Within MACE-MPA-0 (machine-learned potential), MoCoCu2 (P4mm) is found to have an isotropic shear modulus μ (Hill approximation) of 49.55 GPa, a Young's modulus (Voigt–Reuss–Hill average) of 133.9 GPa, an elastic stiffness constant C11 of 236.1 GPa, an elastic stiffness constant C12 of 102.2 GPa, an elastic stiffness constant C13 of 130.9 GPa and an elastic stiffness constant C33 of 166.1 GPa.
Within DFT-r2SCAN, NbTiC (P3m1) is found to have a calculated density of 6.246 g/cm^3, a mean nearest-neighbor separation of 2.153 Å, a unit cell dimension a of 3.083 Å, a lattice constant c of 4.934 Å and a mean bond length between the Nb site and its 3 nearest neighbours of 2.187 Å.